First-principles data

monoclinic Zn2CdTe3 in Cc, substitutional Tl on the Cd site (Tl_Cd), 1 in 6
functional: HSE06
remark: doubtful: it includes the strain energy of another functional's geometry
substitution energy: 1.49 eV

Ti6Al2N in P-3m1, Zn substituting for Al, 1 in 6
functional: r2SCAN+SOC
substitution energy: 0.71 eV